{"formula": "BaScCuS₃", "sg": "Cmcm, No. 63", "xc": "DFT-r2SCAN", "wavenumber of the lowest-lying optical phonon at the Brillouin zone centre (negative if imaginary) [1/cm]": 65.21, "average κL at 300 K [W m-1 K-1]": 3.147, "directionally averaged lattice thermal conductivity at 300 K without isotope scattering [W m-1 K-1]": 3.168}
{"formula": "LaAlBr₆", "sg": "Fm3̄m, No. 225", "xc": "AM05", "wavenumber of the lowest-lying optical phonon at the Brillouin zone centre (negative if imaginary) [1/cm]": -38.75}